1. Cd4HgSTe4 (R3m), +0.8% isotropic strain within the (0001) plane: DFT (PBEsol) wavenumber of the lowest-lying optical phonon at the Brillouin zone centre (negative if imaginary) 18.13 cm⁻¹
2. Fe2PtPd (P4/mmm): DFT (r2SCAN) magnetic moment per atom 1.77 μB/atom